Computed values

[r²SCAN] GaAs [F-43m, #216], under a constant hydrostatic pressure of 4 GPa, in shear on (111) along [11-2], other stresses relaxed, stress and strain counted from the hydrostatic state: distance between the Ga-As neighbours that the load stretches most (at 0% shear strain) = 2.415 Å, distance between the Ga-As neighbours that the load stretches most (at 1.4% shear strain) = 2.418 Å, distance between the Ga-As neighbours that the load stretches most (at 3.5% shear strain) = 2.422 Å, distance between the Ga-As neighbours that the load stretches most (at 7% shear strain) = 2.428 Å, distance between the Ga-As neighbours that the load stretches most (at 10.5% shear strain) = 2.434 Å, distance between the Ga-As neighbours that the load stretches most (at 14% shear strain) = 2.441 Å